Q: What does r2SCAN+rVV10 give for the reaction HCl(g) → HCl(surface, split or whole) on initially bare Si(111), with adatoms and rest atoms (2×2), after adsorbing 5.9 HCl per nm² (1.53 nm² cell) (remark: this method missed its lab check on metals; a rebuilt layer, which a real surface needn't reach)?
A: The mean reaction energy between zero coverage and this coverage is -2.33 eV and the mean ΔE_rxn from 3.9 nm⁻² up to this coverage is -1.49 eV.